Calculations on substitutional F on the O site in amorphous In-Zn-O (In:Zn = 1:2) (charge: +1, species: fluoride, F neighbors: Zn 2.02 Å, In 2.20 Å) with DFT-r2SCAN (remark: a learned potential made the glass) yield a highest harmonic vibrational frequency of the defect atoms (host fixed) of 373 cm⁻¹ and a Bader charge of that F of -0.81 e.

With r2SCAN on r2SCAN+rVV10 geometries, we obtain for the reaction Si-CH3 + H2O → Si-OH + CH4 of one molecule with one Si-CH3 bond in organosilicate glass (SiCOH) with two methyl groups to three Si (modelled as Si27C18O45H54) (lowest found in a search over such bonds) (remark: the same calculation in r2SCAN+rVV10 missed its lab check on reaction energies; the glass is a bond-switching model) an energy change on reaction (starting from the free gas and the empty glass, by-product lost to the gas phase, negative if energetically favoured) of -1.44 eV.